Simulation summary

Task: estimate the r²SCAN+rVV10 result for I4/mmm Pt2Si(112) on P4/nmm WO3(001).
Answer: minimum distance across the interface d_min 1.68 angstrom and interface dipole Δ -1.00 eV

Q: What does r²SCAN+rVV10 give for rhombohedral InSe(0001) covered by cubic InP(111)B?
A: The ideal work of separation is 0.35 J m⁻², the minimum distance across the interface d_min is 2.69 angstrom and the interface dipole Δ is 0.32 eV.

Task: estimate the r²SCAN+rVV10 with HSE06 band edges result for a monoclinic XeF3(10-1)/orthorhombic Ag2O3(110) heterostructure.
Answer: barrier height for holes going from the film to the substrate -0.20 eV and barrier height for electrons going from the substrate to the film 2.33 eV

Task: estimate the r²SCAN+rVV10 with HSE06 band edges result for a tetragonal WO3(001)/rhombohedral SrCN2(01-12) heterostructure.
Answer: barrier height for holes going from the film to the substrate -1.80 eV and barrier height for electrons going from the substrate to the film -4.55 eV

Q: What does r²SCAN+rVV10 with HSE06 band edges give for Fm-3m TaC(100) on P-3m1 AgScSe2(10-10) (remark: this method failed a lab check: a barrier's change between two metals on one substrate)?
A: The φBn is 0.82 eV and the φBp is 0.53 eV.

Q: What does r²SCAN+rVV10 give for cubic Bi12GeO20(110) covered by cubic Dy2O3(110)?
A: The ideal work of separation is 1.32 J m⁻², the minimum distance across the interface d_min is 2.18 angstrom and the interface dipole Δ is -0.67 eV.

Task: estimate the r²SCAN with hybrid band edges result for amorphous Y0.9Al0.1O1.5 on Ge (remark: a learned potential made the glass; this method failed its lab check).
Answer: conduction band offset (insulator relative to the semiconductor) 2.796 eV and valence band offset (barrier for holes) 2.43 eV

Q: What does r²SCAN+rVV10 give for cubic BP(110) covered by cubic PtP2(110)?
A: The ideal work of separation is 2.33 J m⁻², the minimum distance across the interface d_min is 1.97 angstrom and the interface dipole Δ is -0.41 eV.

Q: What does r²SCAN give for the Cr3Ge/c-BN(110) metal-semiconductor junction?
A: The interfacial energy is 3.94 J m⁻².

Task: estimate the r²SCAN+rVV10 result for cubic PbS(111) covered by monoclinic Sc2Si2O7(010).
Answer: ideal work of separation 0.84 J m⁻², minimum distance across the interface d_min 2.33 angstrom and interface dipole Δ -0.15 eV

Q: What does r²SCAN+rVV10 give for cubic HoS(100) covered by cubic Cu(100)?
A: The ideal work of separation is 1.70 J m⁻², the minimum distance across the interface d_min is 2.62 angstrom and the work function of the film minus that of the substrate is 2.12 eV.

Q: What does r²SCAN give for the ZrPt3/β-Ga2O3(100) metal-semiconductor junction?
A: The interfacial energy is 0.36 J m⁻².

Task: estimate the r²SCAN result for Ni3Sc on amorphous Al2O3 (remark: a learned potential made the glass; this method failed a lab check: effective work function on HfO₂).
Answer: eWF 3.867 eV

Q: What does r²SCAN give for the Ti5Si3/GaSb(001) metal-semiconductor junction?
A: The interfacial energy is 1.02 J m⁻².

Task: estimate the r²SCAN+rVV10 result for GaSe(0001) [P-6m2] covered by tetragonal Sn(100) (remark: this method failed a lab check: work of separation).
Answer: ideal work of separation 0.33 J m⁻²

Q: What does r²SCAN with hybrid band edges give for the GaN/amorphous Be2In2O5 interface (remark: a learned potential made the glass)?
A: The valence band offset (barrier for holes) is 1.367 eV.

Task: estimate the r²SCAN+rVV10 result for orthorhombic Sr3GeO(010) covered by tetragonal CaMoO4(001).
Answer: minimum distance across the interface d_min 2.29 angstrom and interface dipole Δ 1.75 eV

Task: estimate the r²SCAN+rVV10 with HSE06 band edges result for a tetragonal AlGaAs2(100) [zincblende (110)]/orthorhombic Sr2SnS4(010) heterostructure.
Answer: barrier height for holes going from the film to the substrate 2.13 eV and barrier height for electrons going from the substrate to the film 0.29 eV

Task: estimate the HSE result for Ge- or Si-site Bi at the SiO2-on-Si0.75Ge0.25(001) interface (1.66×10¹⁴ per cm²) (remark: includes band bending; an idealized interface; this method failed its lab check).
Answer: dopant-induced potential step at the SiO2/Si0.75Ge0.25 interface (positive when SiO2 bands rise relative to Si0.75Ge0.25) -0.31 eV

Task: estimate the r²SCAN+rVV10 with HSE06 band edges result for Cd(0001)/h-BN monolayer.
Answer: φBn 2.394 eV and φBp 3.227 eV

Q: What does r²SCAN+rVV10 give for orthorhombic Ta3N5(110) covered by cubic TbHg(100)?
A: The minimum distance across the interface d_min is 2.23 angstrom and the interface dipole Δ is -0.81 eV.

Q: What does r²SCAN give for the NiSb2/SiGe(001) metal-semiconductor junction?
A: The interfacial energy is 0.76 J m⁻².

Task: estimate the r²SCAN result for Sc on AlN(000-1).
Answer: interfacial energy -0.84 J m⁻²

Task: estimate the r²SCAN+rVV10 result for rhombohedral Ti5Al2C3(0001) covered by hexagonal Dy(0001).
Answer: ideal work of separation 3.11 J m⁻², minimum distance across the interface d_min 3.04 angstrom and work function of the film minus that of the substrate -1.41 eV

Task: estimate the r²SCAN+rVV10 with HSE06 band edges result for cubic Cr(111) deposited on trigonal La2O2S(0001) (remark: this method failed a lab check: a barrier's change between two metals on one substrate).
Answer: φBn 1.29 eV and φBp 2.80 eV

Q: What does r²SCAN+rVV10 give for cubic BaMoO3(111) covered by hexagonal Hf(0001)?
A: The ideal work of separation is 2.98 J m⁻², the minimum distance across the interface d_min is 2.10 angstrom and the work function of the film minus that of the substrate is 0.48 eV.

Q: What does r²SCAN+rVV10 with HSE06 band edges give for CuZn(110)/GaSe monolayer (remark: this method failed a lab check: a barrier's change between two contacts, against spectra)?
A: The φBn is 0.948 eV and the φBp is 2.04 eV.

Task: estimate the r²SCAN+rVV10 with HSE06 band edges result for tetragonal NbAs(001) deposited on cubic GaN(110) (remark: this method failed a lab check: a barrier's change between two metals on one substrate).
Answer: φBn 0.93 eV and φBp 2.07 eV

Q: What does r²SCAN+rVV10 give for TiO2(112) [I4_1/amd] covered by hexagonal Er(10-10) (remark: this method failed a lab check: work of separation)?
A: The ideal work of separation is 2.68 J m⁻².

Q: What does r²SCAN+rVV10 give for hexagonal CdS(10-10) covered by monoclinic CaTiSiO5(100)?
A: The ideal work of separation is 0.53 J m⁻², the minimum distance across the interface d_min is 2.28 angstrom and the interface dipole Δ is -0.78 eV.

Q: What does r²SCAN+rVV10 give for cubic GeTe(100) covered by cubic ZrRu(110) (remark: this method failed a lab check: work of separation)?
A: The ideal work of separation is 2.54 J m⁻².

Q: What does r²SCAN+rVV10 give for trigonal Te(10-10) covered by cubic TiC(100) (remark: this method failed a lab check: work of separation)?
A: The ideal work of separation is 0.56 J m⁻².